With DFT-PBEsol, we obtain for the (110) surface of VNbO4 (I41md) (4.7 Å film) an ionization potential of 5.1 eV.
With DFT-PBE, we obtain for the (112̄0) surface of CaCuP (calcium copper phosphide) (P6₃/mmc) (8.1 Å film) an ionization potential of 3.7 eV.
Calculations on the (112̄0) surface of GaAl₂N₃ (gallium aluminum nitride) (P3̄m1) (8.7 Å film) with PBEsol+D3 yield an ionization potential of 4.7 eV.
With revTPSS, we obtain for the (010) surface of InGa3As4 (Cm) (6.2 Å film) an ionization potential of 5.3 eV.
With DFT-PBEsol, we obtain for the (001) surface of GeTi₂O₆ (C2) (5.9 Å film) an ionization potential of 7.0 eV.
With DFT (LDA), we obtain for the (112̄0) surface of Ga₂NP (P3m1) (7.1 Å film) an ionization potential of 5.5 eV.
With HSE06@PBE, we obtain for the (010) surface of Ga₃AlP₂As₂ (Cm) (9.8 Å film) an ionization potential of 5.6 eV.
With RPBE, we obtain for the (0001) surface of β-Si₃N₄ (P6₃/m) (5.9 Å film) an ionization potential of 5.8 eV.
With HSE06@PBE, we obtain for the (112̄0) surface of GaAlO₃ (gallium aluminum oxide) (R3̄) (7.3 Å film) an ionization potential of 8.4 eV.
With HSEsol, we obtain for a freestanding sheet of PbI₂ (lead iodide) an ionization potential of 6.9 eV.
With DFT-HSE06, we obtain for the (001) surface of orthorhombic InS (Pnnm) (7.9 Å film) an ionization potential of 5.9 eV.
Calculations on the (110) surface of ordered Cd₀.₅Zn₀.₅Sb₂ (F222) (4.6 Å film) with DFT (LDA) yield an ionization potential of 4.2 eV.